diamond (C), substitutional As atom adjacent to a substitutional Be atom (As_C–Be_C), charge +1 by r²SCAN (remark: such values missed their lab check; one k-point can split like atoms by about 0.3 eV) => initial-state chemical shift of the C 1s binding energy with respect to the defect-free host, averaged over 3 atoms located 1.7 Å from the center of the defect 0.19 eV, initial-state chemical shift of the C 1s binding energy with respect to the defect-free host, averaged over 3 atoms located 2.5 Å from the center of the defect 0.51 eV, initial-state chemical shift of the C 1s binding energy with respect to the defect-free host, averaged over 3 atoms located 2.7 Å from the center of the defect 1.47 eV, initial-state chemical shift of the C 1s binding energy with respect to the defect-free host, averaged over 2 atoms located 2.9 Å from the center of the defect 0.73 eV, initial-state chemical shift of the C 1s binding energy with respect to the defect-free host, averaged over 3 atoms located 3.1 Å from the center of the defect 1.13 eV, initial-state chemical shift of the C 1s binding energy with respect to the defect-free host, averaged over 2 atoms located 3.7 Å from the center of the defect 0.89 eV
4H-SiC, B at the C position adjacent to B at the Si position (B_C–B_Si), 4H polytype, charge 0, on the C site with 4 Si at 1.89 Å and the Si site with 4 C at 1.89 to 1.90 Å by r²SCAN (remark: such values missed their lab check) => mean C 1s BE shift vs. defect-free bulk in the initial-state approximation (2 atoms 2.2 Å from the defect centre, lower-valued of 2 groups at this distance) 0.33 eV, initial-state C 1s core-level binding energy shift relative to the pristine crystal for an atom 2.2 Å from the defect center (higher value of 2 inequivalent site types at that distance) 0.40 eV, initial-state chemical shift of the Si 2p binding energy with respect to the defect-free host, averaged over 3 atoms located 2.5 Å from the center of the defect -0.58 eV, initial-state chemical shift of the silicon 2p binding energy for one atom 2.9 Å from the centre of the defect, referenced to the perfect lattice 0.22 eV, initial-state chemical shift of the silicon 2p binding energy for one atom 3.1 Å from the centre of the defect, referenced to the perfect lattice 0.03 eV, initial-state chemical shift of the Si 2p binding energy with respect to the defect-free host, averaged over 2 atoms located 3.6 Å from the center of the defect 0.01 eV